Calculated properties

[LDA on r2SCAN+rVV10 geometries] freestanding Hf0.5Zr0.5O2 membrane with (100) faces and 6 cation layers, derived from the polar oIII polymorph (Pca2_1), [001] polar axis, layer-by-layer Hf/Zr ordering, biaxial strain ε = +1.5%, adsorbate-free (remark: not checked against measurements): energy of the equally strained crystal that it was cut from relative to the bulk monoclinic (P21/c) phase without strain = 86.0 meV per cation
[LDA on r2SCAN+rVV10 geometries] unsupported (100) nanosheet comprising 8 cationic layers of t-ZrO2 (P42/nmc), ε_∥ = -1.5% (biaxial), both faces clean, (hkl) in the 3.6 × 3.6 × 5.2 Å setting (remark: not checked against measurements): energy of the equally strained crystal that it was cut from relative to the bulk monoclinic (P21/c) phase without strain = 42.3 meV per cation
[r2SCAN on r2SCAN+rVV10 geometries] a free-standing (111) film of 5 cation layers cut from cubic (Fm-3m) HfO2, at +3% biaxial strain, bare, held to its symmetry (remark: not checked against measurements): energy of the equally strained crystal that it was cut from relative to the bulk monoclinic (P21/c) phase without strain = 282.8 meV per cation